Calculated properties

| Crystal | Symmetry | System | Functional | Remark | Result |
|---|---|---|---|---|---|
| wurtzite AlN | P63mc | Ge on Al's site next to Sc on Al's site, charge 0, spin 1/2, about C1 symmetry, nucleus: Al with 4 N at 1.88 to 1.90 Å, 5.23 Å from the atom with the most spin | PBEsol on HSE06 geometries | this charge is never the stable one | quadrupole coupling eQVzz/h of ²⁷Al 1.71 MHz; net spin on the atom (in its Voronoi cell) 0.005 electrons |
| θ-Al$_2$O$_3$ | - | ($\mathrm{Hf_{Al}}$–$\mathrm{Mg_{Al}}$) defect complex, charge -1, spin 1/2, on the Al site with 6 O at a mean 1.93 Å and the Al site with 6 O at a mean 1.93 Å, about C1 symmetry, nucleus: Al with 4 O at 1.75 to 1.79 Å, 3.0 Å from the atom with the most spin | HSE | - | quadrupole coupling eQVzz/h of ²⁷Al -5.34 MHz; field-gradient asymmetry η 0.81; net spin on the atom (in its Voronoi cell) 0.095 electrons; net s spin on the atom (in its PAW sphere) 0.002 electrons; net p spin on the atom (in its PAW sphere) 0.010 electrons; net d spin on the atom (in its PAW sphere) 0.011 electrons |